- ZrMnGe (P-62m): DFT-r2SCAN net magnetization 0.89 μ_B/atom
- AgNiPt4 (P4/mmm), AFM, alternating (100) planes: DFT-r2SCAN crystallographic density D_x 17.60 g/cm3, avg. NN distance r_NN 2.677 Å
- Al8AsP7 (Fmm2): evGW0@r²SCAN calculated bandgap 2.38 eV
- BaO6SrZr2 (Imm2), +2% [100] uniaxial strain: DFT-PBEsol conduction-band effective mass 0.68 m_e
- Al3Hf2Zr2 (P6/mmm): DFT-r2SCAN lattice parameter a 5.378 Å, unit cell dimension c 5.419 Å, crystallographic density D_x 7.590 g/cm3, avg. NN distance r_NN 2.789 Å, minimum first-shell distance around Al 2.689 Å, longest Al bond length in the first coordination shell 3.123 Å
- Bi2Rb2SSc2 (I4/mmm): LAK N(E) within ~0.2 eV of E_F 0.184 states/eV per atom
- AuCuZn2 (Pmmn), -2.4% biaxial (001) strain at constant perpendicular cell length: DFT-PBEsol softest optical mode frequency at q = 0 (negative if unstable) 74.02 1/cm
- Lu2S3 (R-3m), +2% biaxial (0001) strain at constant perpendicular cell length: r²SCAN+rVV10 conduction-band effective mass 0.65 m_e
- Ta2Nb2VC5 (R3m), +1.5% biaxial strain in the (0001) plane: DFT-PBEsol N(E) within ~0.2 eV of E_F 0.378 states/eV per atom, average in-plane stress (tensile positive) 8.473 GPa
- Bi2TeO6 (Aea2): DFT-r2SCAN longest O bond length in the first coordination shell 2.400 Å
- Pt2RuSi5Ti (P3m1), +0.75% [0001] uniaxial strain: DFT-r2SCAN lattice parameter a 3.994 Å, unit cell dimension c 10.39 Å, crystallographic density D_x 7.864 g/cm3, avg. NN distance r_NN 2.463 Å, minimum first-shell distance around Pt 2.480 Å, longest Pt bond length in the first coordination shell 2.624 Å
- CdPb4S4Se (R3m), +1.5% [11-20] uniaxial strain: DFT-r2SCAN V/N 26.0 Å³/atom
- AsGeLa4Te2 (P2/m), +1% biaxial strain parallel to (010): r²SCAN+SOC N(E) within ~0.2 eV of E_F 0.333 states/eV per atom
- CrO8SSe (Cm): rev-vdW-DF2 crystallographic density D_x 3.294 g/cm3, avg. NN distance r_NN 1.613 Å, lattice parameter a 8.877 Å, b 7.212 Å, unit cell dimension c 4.627 Å, β (conventional cell) 97.89 °
- NpAlGa (P6/mmm), +2.4% biaxial strain in the (0001) plane: PBEsol+SOC net magnetization 1.06 μ_B/atom
- Mg2Cu2BiSb (P-4m2): BEEF-vdW N(E) within ~0.4 eV of E_F 0.191 states/eV per atom
- Ca2Ru3O8 (C2/m): DFT-PBEsol bulk modulus B_0 147 GPa
- S7SeSn3V (P3m1): TM N(E) within ~0.4 eV of E_F 0.307 states/eV per atom, spin polarization near E_F 74.07 %, largest single-site spin moment (m_max) 1.411 μB
- CoGe4Ni3Zr4 (I-42m): DFT-r2SCAN lattice parameter a 5.408 Å, unit cell dimension c 12.89 Å, crystallographic density D_x 7.846 g/cm3, avg. NN distance r_NN 2.545 Å
- AlAs2Ga2P (Imm2), -1% biaxial strain parallel to (010): GFN1-xTB (tight binding) energy difference ΔE with respect to the unstrained lattice 1.767 meV per atom, average in-plane stress (tensile positive) -1.263 GPa
- C6H9N3S2 (P2_1), +3% biaxial strain parallel to (001): DFT (LDA) (remark: doubtful) harmonic mean of the directional hole effective masses 7.569 m_e
- BaCu2P2 (P4/nmm), +3% biaxial strain parallel to (001): DFT-r2SCAN (remark: doubtful) energy difference ΔE with respect to the unstrained lattice 14.02 meV per atom
- Mn2FeMoO6 (R3): r²SCAN-L (remark: doubtful: the run may have ended in a false, metastable or unconverged electronic or spin state) net magnetization 1.00 μ_B/atom
- CdMgO4Zn2 (Pm): MACE-MPA-0 (machine-learned potential) formation enthalpy -1.74 eV per atom